Formula, Space group, System, Method, Result
Ti2Zn2In, Cmmm, -, r2SCAN, mean atomic volume 16.5 Å^3/atom
Ag2MgGeTe4, I-4, -, r2SCAN, incompressibility 42 GPa
stannite-type CuZn2InS4, -, -, HSE06, net spin moment 0.00 μB/atom
hexagonal Ba4H6O, No. 186, (10-10) slab, r2SCAN, surface energy per unit area 0.32 J/m2
tetragonal LaCoGe, No. 129, -, r2SCAN, shear modulus of elasticity 36 GPa; tensile modulus 90 GPa
tetragonal Co2TiSn, No. 123, (001) slab, r2SCAN, surface energy per unit area 1.47 J/m2
orthorhombic La3PtSi3, No. 44, -, r²SCAN+rVV10, mean atomic volume 23.9 Å^3/atom
orthorhombic La3Ag5Zn6, No. 71, -, r2SCAN, shear modulus of elasticity 22 GPa; tensile modulus 59 GPa
monoclinic Sc3In2Te6, No. 12, -, r2SCAN, net spin moment 0.00 μB/atom
hexagonal HgCd3, No. 194, -, "r²SCAN, for its lowest face", surface energy γ 0.28 J/m2; workfunction ϕ 3.85 eV
cubic TiWTc2, No. 225, -, MS2, mean atomic volume 14.8 Å^3/atom
tetrabasic lead sulfate (Pb5O4(SO4)), -, -, HSE06, net spin moment 0.00 μB/atom